Simulation summary

With HSE06 with spin-orbit coupling, we obtain for AuAsS (space group P21/m) a HSE06 VBM valley splitting of 0.000 meV, a Rashba character of the spin texture around the conduction band minimum in HSE06 of 0.00 % and a Rashba-like share of the spin pattern at the top of the valence band (HSE06 hybrid functional) of 0.00 %.